hcp Ti by r²SCAN+rVV10 -> cohesive energy 4.90 eV per atom; vs experiment: cohesive energy 4.85 eV per atom (0 K)
monoclinic Bi$_{3}$FeMo$_{2}$O$_{12}$ by r2SCAN -> cohesive energy 4.94 eV per atom
3C-SiC by r2SCAN -> cohesive energy 6.44 eV per atom; vs experiment: cohesive energy 6.15 eV per atom (zincblende)
YbPO4 (space group I41/amd) by r²SCAN+rVV10 -> cohesive energy 6.01 eV per atom
Ta4AlC3 (space group P63/mmc) by r2SCAN -> cohesive energy 7.83 eV per atom
Pd2TiIn (space group Fm-3m), on the r2SCAN structure by RPA -> cohesive energy 4.20 eV per atom
Ti$_{3}$GeC$_{2}$ (space group P6$_{3}$/mmc) by r2SCAN -> cohesive energy 6.47 eV per atom
delafossite AgGaO$_{2}$ (space group R-3m) by r2SCAN -> cohesive energy 4.27 eV per atom
eulytine (Bi$_{4}$Si$_{3}$O$_{12}$) by r2SCAN -> cohesive energy 5.16 eV per atom
orthorhombic CaTa$_{2}$O$_{6}$ by r²SCAN+rVV10 -> cohesive energy 7.33 eV per atom
antifluorite Li2Se (space group Fm-3m), on the r2SCAN structure by diffusion Monte Carlo -> cohesive energy 3.38 eV per atom; vs experiment: cohesive energy 3.34 eV per atom (heats of formation)
C14 ZrAl$_{2}$ (space group P6$_{3}$/mmc), single point on the r2SCAN geometry by RPA -> cohesive energy 4.70 eV per atom
bismuthinite (Bi2S3) (space group Pnma) by r2SCAN -> cohesive energy 3.09 eV per atom; vs experiment: cohesive energy 2.8889 eV per atom (298.15 K, enthalpy of atomisation at 298 K)
Ti2InC (space group P63/mmc) by r2SCAN -> cohesive energy 5.64 eV per atom
pyrite-type SiAs$_{2}$ (space group Pa-3) by r2SCAN -> cohesive energy 3.44 eV per atom
tetragonal Na3PS4 (space group P-421c) by r²SCAN+rVV10 -> cohesive energy 3.47 eV per atom
alpha-CdSO4 (space group Pmn21), on the r2SCAN structure by RPA -> cohesive energy 3.77 eV per atom
trigonal SrGe$_{2}$ by r2SCAN -> cohesive energy 3.75 eV per atom
Cs2In2(Te4O10)(TeO3)2 (space group P-1) by r2SCAN -> cohesive energy 3.90 eV per atom
Ni3P (space group I-4), on the r2SCAN structure by RPA -> cohesive energy 4.39 eV per atom
C14 HfMn2 (space group P63/mmc) by r2SCAN -> cohesive energy 4.49 eV per atom
Ti$_{2}$Ag (space group I4/mmm) by r2SCAN -> cohesive energy 4.12 eV per atom
Magnéli phase V5O9 (space group P-1) by r2SCAN -> cohesive energy 6.16 eV per atom
Ag$_{2}$In$_{2}$GeSe$_{6}$ (space group Cc) by r2SCAN -> cohesive energy 3.16 eV per atom